DFT results

## adsorbed CH2C(O)CHC(CH)O on Ru(0001)
rev-vdW-DF2 results
shortest bond from adsorbate C to surface Ru: 2.04 Å
shortest bond from adsorbate O to surface Ru: 2.05 Å
longest C-C bond length within the adsorbate: 1.48 Å
longest C-O bond length within the adsorbate: 1.36 Å